Simulation summary

ωB97M-V//ωB97X-D3(BJ) predicts that the MoHF4 + F⁺ + 2e⁻ channel in the electron ionization of gas-phase MoHF5 (remark: not checked against measurements) has a thermodynamic energy threshold E_thr at 0 K of 20.70 eV.